Q: What does WC give for Ni2Mo3Ru3 [P4mm, #99]?
A: The average DOS within approximately ±0.2 eV of the Fermi level is 0.768 states/eV per atom.